## La2CuIn (Fm-3m, No. 225)
DFT (r2SCAN) results
mean Bader effective charge QB of La: 1.25 e
mean Bader effective charge QB of Cu: -0.99 e
mean Bader effective charge QB of In: -1.51 e

## NiPd3Cu12 (P4/mmm, No. 123)
DFT (r2SCAN) results
mean imaginary part of the interband dielectric function from 800 to 2500 nm: 22

## BaEr2S4 (Pnma)
DFT (r2SCAN) results
remark: 4f levels left out
distance to the convex hull: 0.0 meV per atom
calculated density: 5.65 g/cm^3

## PbO2 (C2/m)
DFT (r2SCAN) results
band gap pressure coefficient: 39.0 meV/GPa
calculated bandgap volume deformation potential αV: -1.59 eV
calculated hydrostatic deformation potential of the lowest direct gap (dE/d ln V): 1.17 eV
incompressibility K: 40.7 GPa
measured: PbO2 (rutile type, P42/mnm): bulk modulus = 175 GPa

## BaGeO3 (P-1)
DFT (r2SCAN) results
ratio of bulk to shear moduli (K/G): 2.84
longitudinal elastic wave velocity (vl): 4.29 km s⁻¹
transverse sound velocity: 2.10 km s⁻¹
Debye-averaged speed of sound: 2.36 km s⁻¹
Debye temperature (ΘD): 273 K
minimum lattice thermal conductivity: 0.71 W/mK

## K3AgCu2Br8 (P-3m1, No. 164)
r2SCAN+U+rVV10 results
plasma energy: 1.11 eV
Fermi-surface rms average of vF: 2.16 ×10⁵ m/s
figure of merit ρ0λ: 93.3 ×10⁻¹⁶ Ω m²
minimum unscreened plasma frequency: 0.14 eV
ωp,max: 1.36 eV
ρλ along the most favorable axis: 62.7 ×10⁻¹⁶ Ω m²

## CrMn2Rh9 (P4/mmm, No. 123)
DFT (r2SCAN) results
net magnetization: 0.10 T
spin polarization at EF: 21 %

## RaAuO2 (C2/m, No. 12)
DFT (r2SCAN) results
distance to the convex hull: 35 meV per atom
atomisation energy per atom: 4.17 eV atom⁻¹
calculated density: 9.82 g/cm^3
formation energy with SOC: -1.541 eV atom⁻¹

## CsAgIn2Br8 (P-3, No. 147)
r2SCAN+rVV10 results
hole effective mass in the ab plane: 5.7 m₀
hole effective mass along [001]: 6.0 m₀

## KBiCuBr5 (C2/c)
r2SCAN+rVV10 results
mean Bader effective charge QB of K: 0.86 e
mean Bader effective charge QB of Bi: 1.49 e
mean Bader effective charge QB of Cu: 0.57 e
mean Bader effective charge QB of Br: -0.59 e

## Cr3V(PO4)6 (P1, No. 1)
r2SCAN+U results
G: 46.1 GPa
Young modulus: 111 GPa
Poisson coefficient: 0.20
calculated density: 3.09 g/cm^3
incompressibility K: 62.5 GPa
universal elastic anisotropy (AU): 0.48

## C3H2AgN3O3 (P21/c, No. 14)
r2SCAN + SOC results
spin splitting of the valence band: 0.00 meV
spin-splitting parameter α of the valence band: 0.00 eV Å
magnitude of the conduction-band spin splitting: 0.00 meV
conduction-band spin-splitting constant α: 0.00 eV Å

## Rh2TaIn (Pmmm)
DFT (r2SCAN) results
real part ε1 of the complex permittivity for 633 nm light: 4.9
imaginary part of the dielectric function at 633 nm: 19

## thallium thiocyanate (Pbcm, No. 57)
DFT (r2SCAN) results
splitting of the top two valence bands: 0.64 eV

## RbHgPuSe3 (Cmcm, No. 63)
r2SCAN+rVV10 shifted to the HSE06 gap results
calculated energy difference ΔE (absorption onset minus band gap): 0.18 eV
photon energy at which the direct absorption coefficient reaches 10 μm⁻¹: 2.21 eV
direct contribution to the absorption coefficient at 589 nm: 2.9 per μm
limiting efficiency of a 0.5-micrometre-thick solar cell based on the direct absorption spectrum: 23.9 %

## ZrNb3 (Immm)
DFT (r2SCAN) results
spectral width of the indefinite-permittivity range: 0.00 eV
mean imaginary part of the interband dielectric function from 800 to 2500 nm: 46

## HfTiAg (P4/nmm, No. 129)
DFT (r2SCAN) results
Vzz(Hf): 1.28 ×10²¹ V/m²
EFG asymmetry parameter η at the Hf site: 0.24
magnitude of e²qQ/h at the Hf site: 104 MHz
highest Hf NQR frequency: 22.3 MHz
Vzz(Ti): 3.46 ×10²¹ V/m²
EFG asymmetry parameter η at the Ti site: 0.03

## Bi12SiO20 (I23)
DFT (r2SCAN) results
mean Bader effective charge QB of Bi: 1.89 e
mean Bader effective charge QB of Si: 3.28 e
mean Bader effective charge QB of O: -1.30 e

## Co3MnO8 (R-3m, No. 166)
r2SCAN+U+rVV10 results
effective mass of electrons in the (001) plane: 5.1 m₀

## barium thiosilicate (P21/m, No. 11)
r2SCAN+rVV10 results
mean Bader basin volume V_Bader of Ba: 26.6 Å3
mean Bader basin volume V_Bader of Si: 5.5 Å3
mean Bader basin volume V_Bader of S: 31.9 Å3

## Rb2SnO2 (P212121, No. 19)
r2SCAN shifted to the HSE06 gap results
photon energy at which the direct absorption coefficient reaches 1 μm⁻¹: 3.02 eV
calculated energy difference ΔE (absorption onset minus band gap): 0.00 eV
photon energy at which the direct absorption coefficient reaches 10 μm⁻¹: 3.34 eV
direct contribution to the absorption coefficient at 589 nm: 0.00 per μm
limiting efficiency of a 0.5-micrometre-thick solar cell based on the direct absorption spectrum: 4.2 %

## Ca2Au3Ga (Pmm2, No. 25)
DFT (r2SCAN) results
CIE L*: 75
CIELAB a*: 6
b* (CIELAB color): -5
CIELAB chroma: 8

## Ca2MgF6 (P42/mnm, No. 136)
DFT (r2SCAN) results
effective mass of electrons in the (001) plane: 0.60 m₀
electron effective mass along the c axis: 0.61 m₀

## Eu2O2S (P-3m1)
DFT (r2SCAN) results
net magnetization: 1.59 T
spin polarization at EF: 100 %